Calculated properties

β-GaSe, carriers: electrons
functional: a model fitted to full electron-phonon transport (PBEsol, on bands fitted to HSE06's)
optimized power factor S²σ for electron doping (directional mean, model calibrated on full matrix elements): 7.9 μW/(cm K²)

KSmTe2 [R-3m], carriers: both
functional: a model fitted to full electron-phonon transport (PBEsol, on bands fitted to HSE06's)
optimized power factor S²σ for electron doping (directional mean, model calibrated on full matrix elements): 12 μW/(cm K²)
p-type PF_max (averaged over directions, model fitted to full electron-phonon matrix elements): 7.0 μW/(cm K²)

monoclinic Rb2ScInO4 [P2/m, #10], carriers: electrons
functional: a model fitted to full electron-phonon transport (PBEsol, on bands fitted to HSE06's)
optimized power factor S²σ for electron doping (directional mean, model calibrated on full matrix elements): 2.6 μW/(cm K²)